DFT results

With rev-vdW-DF2 with HSE06 band edges, we obtain for N on Se's site in rock-salt PbSe (space group Fm-3m) (with the pure elements as reservoirs) (remark: not checked against measurements) an energy of defect formation with the Fermi level at the gap centre of 3.23 eV and a thermodynamically stable charge state at E$_{F}$ = E$_{VBM}$ + E$_{g}$/2 of -1 e.
With HSE06, we obtain for substitutional Nb on the Ga site ($\mathrm{Nb_{Ga}}$) in ordered Ga$_{0.875}$Al$_{0.125}$As (space group F-43m) (an ordered alloy, on the 4a site with 4 As neighbours at a mean 2.46 Å, with the pure elements as reservoirs) (remark: a hybrid suits this metal reservoir poorly; not checked against measurements) an energy of defect formation with the Fermi level at the gap centre of 1.74 eV, a thermodynamically stable charge state at E$_{F}$ = E$_{VBM}$ + E$_{g}$/2 of 0.00 e, a charge-state +1 formation energy (E$_{F}$ at the VB maximum) of 1.41 eV and a charge-state 0 formation energy (E$_{F}$ at the VB maximum) of 1.74 eV.